At the transition-state theory on rev-vdW-DF2//r²SCAN+rVV10 level, the reaction PH2* → PH* + H* (decomposition of an adsorbed fragment; the group's H moves to a surface Si atom that is two bonds from its site, and its P atom bonds to a surface Si atom that is two bonds from its site) at the two atoms of one dimer (Si-PH2 and Si-H) on otherwise bare Si(001)-(2×1) (A = 2.36 nm² per surface cell) (remark: r2SCAN+rVV10 missed its lab check on barriers; a bare dimer is flat rather than buckled in some state; a spin crossing wasn't calculated) shows a log10(k/s⁻¹) at 400 °C of 4.4, a log10(k/s⁻¹) at 600 °C of 6.3, a log10(k/s⁻¹) at 800 °C of 7.5 and a log10(k/s⁻¹) at 1000 °C of 8.4.